Simulation summary

| formula | symmetry | case | method | result |
|---|---|---|---|---|
| Y$_3$N$_2$(131) surface | C2/m, monoclinic | - | r2SCAN+rVV10 | work function 2.55 eV |
| Pd$_7$InSi$_2$ | I4/mmm, tetragonal | point defect V$_{\mathrm{Si}}$ (q = 0) | r2SCAN meta-GGA | change of the net moment by a vacancy 0.00 μB |
| LaSm$_3$Fe$_4$O$_{12}$ | Pm, monoclinic | - | r2SCAN+U | density 7.05 g/cm³; energy above competing phases 5 meV/atom |
| Ga$_2$SiTe | I$\bar{4}$2d, tetragonal | - | r2SCAN meta-GGA | electronic permittivity by r2SCAN 12.23 |